First-principles data

Compound	System	Method	Remark	Xenon partial charge from Bader analysis [e]	Largest atomic displacement u_max (glass atoms only) [Å]	E_strain (glass) [eV]
a-GeSe2	one Xe atom, at one cell's lowest site, centred 3.58 Å from the nearest atom of the undisturbed glass, closest contact Xe to Se 3.75 Å, at rest	r2SCAN+rVV10	a learned potential made the glass	0.00	0.19	0.03